First-principles data

formula & case & method & remark & ¹⁷O C_Q [MHz] & EFG tensor asymmetry \\
\hline
glassy InGaZnO4 & O atom (bonded to 2 Ga and 2 Zn; 2.75 Å from the defect) at interstitial H (charge -1; as H on metal; nearest metals Zn at 1.7 Å, Zn at 1.8 Å, Ga at 3.0 Å, Ga at 3.0 Å and Zn at 3.2 Å) & DFT (r2SCAN) & such values missed their lab check; a learned potential made the glass; usually not the lowest form at this charge & 1.85 & 0.76 \\